Simulation summary

Crystal	Symmetry	Method	Result	experiment
BaSc2F8	No. 12	Boltzmann equation in r²SCAN	Wigner coherence term as a fraction of the total lattice thermal conductivity at 300 K (r2SCAN, Boltzmann transport) 20.00 %; lattice thermal conductivity anisotropy ratio κ_max/κ_min at 300 K (BTE, r2SCAN) 1.40; worst-direction phonon thermal conductivity kph at 300 K (Boltzmann transport, r2SCAN) 2.68 W/mK; mean phonon Γ/ω at 300 K (r2SCAN BTE) 4.10 %; isotropic average of the lattice thermal conductivity at 300 K at the r2SCAN level 3.16 W/mK	-
LiSi2N3	No. 36	Boltzmann equation in r²SCAN	Wigner coherence term as a fraction of the total lattice thermal conductivity at 300 K (r2SCAN, Boltzmann transport) 1.00 %; lattice thermal conductivity anisotropy ratio κ_max/κ_min at 300 K (BTE, r2SCAN) 1.39; lattice thermal conductivity along the least conductive direction at 300 K (r2SCAN) 50.34 W/mK; mean phonon Γ/ω at 300 K (r2SCAN BTE) 0.40 %; orientation-averaged phonon thermal conductivity at 300 K from r²SCAN Boltzmann transport calculations 62.35 W/mK	-
Mg3HgO4	No. 31	Boltzmann equation in r²SCAN+rVV10	Wigner coherence term as a fraction of the total lattice thermal conductivity at 300 K (r2SCAN, Boltzmann transport) 3.00 %; lattice thermal conductivity anisotropy ratio κ_max/κ_min at 300 K (BTE, r2SCAN) 1.63; vdW-corrected r2SCAN phonon thermal conductivity κph in the direction of poorest heat conduction at 300 K 8.20 W/mK; mean phonon Γ/ω at 300 K (r2SCAN BTE) 1.10 %; orientation-averaged phonon thermal conductivity at 300 K from r²SCAN Boltzmann transport calculations 10.73 W/mK	-
CaZn2F6	No. 162	Boltzmann equation in r²SCAN	Wigner coherence term as a fraction of the total lattice thermal conductivity at 300 K (r2SCAN, Boltzmann transport) 9.61 %; lattice thermal conductivity anisotropy ratio κ_max/κ_min at 300 K (BTE, r2SCAN) 1.36; worst-direction phonon thermal conductivity kph at 300 K (Boltzmann transport, r2SCAN) 4.16 W/mK; mean phonon Γ/ω at 300 K (r2SCAN BTE) 3.11 %; isotropic average of the lattice thermal conductivity at 300 K at the r2SCAN level 5.16 W/mK	-
vysotskite (palladium sulfide)	-	Boltzmann equation in r²SCAN	Wigner coherence term as a fraction of the total lattice thermal conductivity at 300 K (r2SCAN, Boltzmann transport) 0.68 %; lattice thermal conductivity anisotropy ratio κ_max/κ_min at 300 K (BTE, r2SCAN) 1.31; worst-direction phonon thermal conductivity kph at 300 K (Boltzmann transport, r2SCAN) 18.49 W/mK; mean phonon Γ/ω (r2SCAN, 300 K) 0.3 %; orientation-averaged phonon thermal conductivity at 300 K from r²SCAN Boltzmann transport calculations 22.36 W/mK	-
rocksalt magnesium selenide	-	Boltzmann equation in r²SCAN+rVV10	Wigner coherence term as a fraction of the total lattice thermal conductivity at 300 K (r2SCAN, Boltzmann transport) 0.96 %; lattice thermal conductivity anisotropy ratio κ_max/κ_min at 300 K (BTE, r2SCAN) 1.00; worst-direction phonon thermal conductivity kph at 300 K (Boltzmann transport, r2SCAN) 12.15 W/mK; mean phonon Γ/ω at 300 K (r2SCAN BTE) 2.87 %; orientation-averaged phonon thermal conductivity at 300 K from r²SCAN Boltzmann transport calculations 12.15 W/mK	-
AgGaTe2 (silver gallium telluride)	No. 122	Boltzmann equation in r²SCAN	Wigner coherence term as a fraction of the total lattice thermal conductivity at 300 K (r2SCAN, Boltzmann transport) 5.00 %; lattice thermal conductivity anisotropy ratio κ_max/κ_min at 300 K (BTE, r2SCAN) 1.02; worst-direction phonon thermal conductivity kph at 300 K (Boltzmann transport, r2SCAN) 1.69 W/mK; mean phonon Γ/ω at 300 K (r2SCAN BTE) 3.11 %; orientation-averaged phonon thermal conductivity at 300 K from r²SCAN Boltzmann transport calculations 1.70 W/mK	thermal conductivity 1 W/(m K) (chalcopyrite, 300 K)
InAlSb2	No. 115	Boltzmann equation in r²SCAN+rVV10	Wigner coherence term as a fraction of the total lattice thermal conductivity at 300 K (r2SCAN, Boltzmann transport) 0.28 %; lattice thermal conductivity anisotropy ratio κ_max/κ_min at 300 K (BTE, r2SCAN) 1.26; worst-direction phonon thermal conductivity kph at 300 K (Boltzmann transport, r2SCAN) 13.75 W/mK; mean phonon Γ/ω at 300 K (r2SCAN BTE) 0.57 %; orientation-averaged phonon thermal conductivity at 300 K from r²SCAN Boltzmann transport calculations 16.18 W/mK	-